DFT results

Within rev-vdW-DF2, the reaction Ni(dmap)2* → Ni(dmap)* + dmap* on Al/Ni-terminated NiAl(110) precovered with 21.9 Ni per nm² (1.64 nm² cell, dmap: 1-dimethylamino-2-propoxide) (remark: the program warned about an electronic state; DFT didn't follow the whole path) is found to have a Ni–O distance in the transition state, breaking bond of 1.93 Å, a rigid-slab imaginary frequency at the first-order saddle point, given as a positive number of 67 cm-1, a net Bader charge on the adsorbate in the activated complex of -0.19 e and a zero-point energy correction to the forward activation energy of -0.02 eV. Zn on Ga's site next to a vacancy of As in zinc-blende GaAs (F-43m) (charge +1, spin 1/2, about Cs symmetry, nucleus: Ga with 3 As at 2.40 to 2.41 Å, 4.24 Å from the atom with the most spin, mean of 2 alike) was studied in PBEsol on HSE06 geometries (remark: this charge is never the stable one; the isotropic part lacks core polarization), where its A_iso(⁶⁹Ga) equals 20.8 MHz and its b(⁶⁹Ga) (axial hf term, A∥ = a + 2b) equals 17.3 MHz. Within ωB97X-D3(BJ), the gas-phase formation of WO(OH)₃F and HF from WO(OH)₂F₂ and H₂O by protonolysis is found to have a W–F bond distance (reacting bond, first reactant) of 1.88 Å, a MBO of the reacting W–F bond in reactant 1 of 0.94, a Hirshfeld charge q_W in reactant 1 of 0.94 e, a H–O bond length (reacting bond, second reactant) of 0.96 Å and a H–O Mayer bond order in the second reactant (reacting bond) of 1.00. One impact of a neutral 5 eV H atom on uncovered TiN(100) substrate (incidence angle 0°, b = 1.08 Å from the topmost N and b = 1.12 Å from Ti 0.2 Å below the top, T_slab = 0 K, depth below the uppermost host atom, negative above) was studied in r²SCAN molecular dynamics (remark: the total energy wasn't well conserved; one trajectory, not a mean; leaves out the loss to the electrons, which may be larger), where its potential energy change at 13 fs equals 3.93 eV, its potential energy change at 15.2 fs equals 1.03 eV, its potential energy change at 19.7 fs equals 0.07 eV, its potential energy change at 22 fs equals 0.22 eV, its potential energy change at 24.3 fs equals 0.27 eV and its potential energy change at 28.9 fs equals 0.67 eV. Within PBE0-D3(BJ)/SMD//B3LYP-D4 with 12 explicit outer waters, the aqueous equilibrium [Ce(H2O)8]³⁺ + H2P2O7²⁻ ⇌ [Ce(H2P2O7)(H2O)7]⁺ + H2O (ligand, in any protonation state: pyrophosphate) (remark: the same calculation in ωB97M-V/SMD missed its lab check; the method's mean absolute error on like measurements is 3.3 log units) is found to have a common logarithm of the equilibrium binding constant at 25 °C of 3.5. A Ga atom (bonded to 1 O at 1.85 Å and 2 As at 2.35 to 2.40 Å; 0.0 Å from the defect's centre; 1.1 Å into the GaAs from the interface) at a Ga dangling bond (backed by two As and one O) (charge +1; 1.1 Å into the GaAs from the interface) in a stack of Ga-terminated GaAs(001)/Al₂O₃ heterostructure was studied in PBEsol ΔSCF on HSE06 geometries (remark: atoms' shifts narrowly missed their lab check; one small model of the interface), where its Ga 2p binding energy shift with respect to the same atom without the defect equals 0.86 eV, its Ga 2p binding-energy shift excluding final-state screening, vs. the same atom with no defect equals 0.99 eV and its ΔEB^final(Ga 2p), screening term only, vs. the same atom without the defect equals -0.13 eV. Vanadium on the silicon site in TiSi₂ (Fddd) was studied in optB86b-vdW on r²SCAN geometries (remark: not checked against measurements), where its solution energy of V relative to bulk V and bulk Si equals 1.24 eV. A sulfur–carbon defect pair (S_{Si}–Cᵢ) in c-Si (charge +1, Cs symmetry, local vibrational mode: the highest of 2) was studied in RPBE at r²SCAN's lattice, where its vibrational wavenumber in the harmonic approximation using a cell with 64 sites and a single k point equals 845 cm-1. Within PBEsol ΔSCF on r²SCAN+rVV10 geometries, a Cl atom (bonded to W; Cl-W 2.30 Å) of intact adsorbed WOCl4 on Ir(111) with a quarter monolayer of O adsorbed at fcc hollows in a (2×2) pattern (coverage 0.98 × 10¹⁴ cm⁻²) (remark: not checked against measurements; partly dissociated, with a bond stretched by over 18%; at best metastable, as a reacted form is lower; a bond of the surface opens) is found to have a BE(Cl 2p3/2) + Φ(adsorbate-free surface) − BE(Cl 2p3/2, Cl bonded to W in WOCl₄ gas) of -2.53 eV. an isolated (0001)-oriented La₂O₃ film with 6 cation layers, taken from the hexagonal P-3m1 structure (Y-doped, 1 Y for La per 53 Å² cell, dopants in the second cation plane, bare, 2 × 2 lateral supercell, indexing cell 3.9 × 3.9 × 6.1 Å) was studied in r²SCAN on r²SCAN+rVV10 geometries (remark: not checked against measurements), where its solution energy (taking up bixbyite Y2O3 and giving off hexagonal La2O3) equals 0.269 eV per Y and its doping-induced change in the vacuum level difference (dopant-side surface minus opposite surface) equals 0.02 eV. In on Hf's site next to interstitial Cu in monoclinic HfO2 (P21/c) (charge -1, spin 1/2, about C1 symmetry, nucleus: O with 4 Hf at 2.12 to 2.30 Å, 2.89 Å from the atom with the most spin) was studied in DD-PBE0 on HSE06 geometries (remark: this charge is never the stable one), where its ¹⁷O hyperfine coupling (Axx + Ayy + Azz)/3 equals -14.8 MHz, its anisotropic ¹⁷O hyperfine coupling constant b (A∥ = a + 2b) equals -7.47 MHz, its quadrupolar coupling constant χ of oxygen-17 equals -0.46 MHz and its Voronoi spin population of the atom equals 0.067 electrons. the aqueous cleavage of the Al-N bond of Al(OH)2(H2O)-NH2 (a cluster model of AlN) by HBr (3 further explicit waters, etchant at 1 mol/L, its parts already together, a path on which the metal first binds the new group) was studied in LC-ωPBE-D3(BJ)/SMD//B3LYP-D4 (remark: this method missed its lab check; the metal has fewer neighbors than in many solids, so may react far more easily than its film; the metal may hold too few waters; ωB97M-V's barriers on metals are below measured ones), where its Gibbs free energy of activation ΔG‡ at 25 °C for the greatest climb from the reactants or any previously reached minimum equals 55.4 kJ/mol and its per-bond log10 TST rate (rate in s⁻¹) for 1 M preassociated etchant at T = 25 °C equals 3.1.